First-principles data

formula; symmetry; system; theory; remark; result
Nb4CoP; P4/mcc; r2SCAN structure; HSE06; -; "ballistic conductance per area (across the (001) plane) 0.231 ×10¹⁵ S/m²; ballistic conductance per area (across the (100) plane) 0.191 ×10¹⁵ S/m²; ballistic conductance per area (across the (110) plane) 0.199 ×10¹⁵ S/m²; ballistic conductance per area (across the (101) plane) 0.219 ×10¹⁵ S/m²; ballistic conductance per area (across the (111) plane) 0.215 ×10¹⁵ S/m²"
Si(100)-2×1 surface saturated with H–Si–Si–NH₂ dimers, all oriented the same way within a row; -; "Cl atom (bonded to Al; accepting an H bond from N) of intact adsorbed AlMe2Cl, adsorption density 0.85 nm⁻²"; PBEsol ΔSCF on r²SCAN+rVV10 geometries; its lab check passed, but had no case like this; core-level Cl 2p3/2 binding energy (from the vacuum level of the adsorbate-free surface, calibrated to one measured line) 202.76 eV
TiSi₂; #63; Cl substituting for Si (ClSi), Si 4c site with nearest-neighbor Si at 2.51 Å; RPBE; not checked against measurements; "formation energy relative to that of Cl's most stable site (extreme Ti-rich limit, where a native defect costs no energy) 0.00 eV; formation energy relative to that of Cl's most stable site (extreme Si-rich limit, where a native defect costs no energy) 0.00 eV; formation energy relative to that of Cl's most stable site (chemical potentials midway between their two extremes) 0.00 eV"
a-In-Zn-O (cation ratio In:Zn = 1:3); -; "O atom (neighbours Zn at 1.94 Å (which has 3 O), Zn at 2.07 Å (4 O), In at 2.12 Å (5 O), In at 2.22 Å (6 O); 2.93 Å from the defect) at an O vacancy (charge +1; the missing O was bonded to 1 In and 3 Zn; nearest metals Zn at 1.8 Å, Zn at 2.0 Å, Zn at 2.4 Å, In at 2.6 Å and Zn at 3.1 Å)"; r2SCAN; "not checked against measurements; a learned potential made the glass; it may ionize in a larger cell; this form is never the stable one in HSE06"; "isotropic ¹⁷O hyperfine coupling -43.0 MHz; principal ¹⁷O hyperfine value (smallest in size) -36.7 MHz; principal ¹⁷O hyperfine value (middle in size) -37.0 MHz; principal ¹⁷O hyperfine value (largest in size) -55.5 MHz"
bare Ir(111) slab; -; "surface Ir atom (bonded to 9 Ir, and to N of the adsorbate; 0.1 Å above the adsorbate-free surface's top heavy atom) beside intact adsorbed N2O, adsorption density 0.98 nm⁻²"; r²SCAN on r²SCAN+rVV10 geometries; at best metastable, as a reacted form is lower; "Bader charge of Ir (ground state) 0.18 e; Bader charge of Ir (with the core hole, counting its charge) 0.01 e"
reactant complex of the gas-phase protolysis MoO2Cl2 + HN(CH3)2 → MoO2(N(CH3)2)Cl + HCl; -; singlet spin state; PW6B95-D3(BJ)//ωB97X-D3(BJ); not checked against measurements; enthalpy at 298 K relative to the separated reactants -87.4 kJ/mol
(In, Cl) co-doped rutile TiO₂ with 1 In replacing Ti and 1 Cl replacing O in 8 formula units; -; energetically most favorable arrangement found, stress-free monoclinic cell (Cm), referred to ideal rutile axes with a ≤ b; r²SCAN+rVV10; "not checked against measurements; the cell is polar, so this may be a frozen ferroelectric's response; undoped rutile TiO2 comes out much too soft; includes local shifts around the defects"; ionic polarization from formal charges 18.0 μC/cm²
amorphous InGaZnO4 (cooled at 270 K/ps); -; O atom (neighbours Zn at 2.05 Å (which has 4 O), In at 2.13 Å (5 O), In at 2.14 Å (5 O), In at 2.24 Å (5 O)), defect-free, quenched sample 8; r2SCAN; "not checked against measurements; a learned potential made the glass"; initial-state O 1s binding-energy shift (relative to its element's mean in the defect-free film) 0.86 eV
zinc diffusion along the Σ5 (310)[001] symmetric tilt grain boundary in fcc copper; -; -; PBEsol; the same calculation in r2SCAN missed its lab check; "energy of the substitutional Zn above the most stable state of Zn there 0.00 eV; energy of the pair of substitutional Zn and a vacancy on Cu sites above the most stable state of Zn there 0.65 eV; energy of the Zn interstitial or interstitialcy above the most stable state of Zn there 0.30 eV"
S segregant at the Ta-terminated Cu(111)/WC-type TaN(0001) coincidence interface; -; Cu replaced by a solute atom 1.1 Å from the interface, coverage one solute per 0.66 nm², 4 and 3 surface cells matched, relative rotation 30°, TaN strained -0.6% and -0.6%; r2SCAN; "not checked against measurements; an idealized interface, with no sites tried inside the TaN"; segregation energy from a substitutional site in bulk Cu (negative if bound) -0.77 eV
bare monoclinic HfO2(-111); -; "F atom (bonded to Mo; F-Mo 1.84 Å) of intact adsorbed MoF6, coverage 0.76 per nm²"; r²SCAN ΔSCF on r²SCAN+rVV10 geometries; "not checked against measurements; at best metastable, as a reacted form is lower; less sure, as electrons probably drifted into a level that the hole pulls down"; "core-level F 1s binding-energy shift (relative to F bonded to Mo in gaseous MoF6) -2.82 eV; final-state (screening) part of the F 1s shift (relative to F bonded to Mo in gaseous MoF6) -1.70 eV"
aqueous [Ru(HO₂)(H₂O)₅]³⁺ ion; -; "octahedral, triplet, ligand bound by 1 O, protonated at O; ligand, in any protonation state: peroxide"; B3LYP-D4/C-PCM with no outer waters; "a structure keeps a stray imaginary mode; a ligand is largely a radical, so the oxidation state is only formal"; "O-H bond length of the most positive H 0.984 Å; zero-point energy 387.4 kJ/mol; coordination number of Ru 6"